FeTiSr2O6 (Fm-3m), on the lattice of Sr2RuFeO6 / MACE-MPA-0 (machine-learned potential) / longitudinal sound velocity vl (polycrystalline): 6.643 km s⁻¹ / transverse wave speed cT in a polycrystalline solid: 3.626 km s⁻¹ / ΘD (elastic): 518.2 K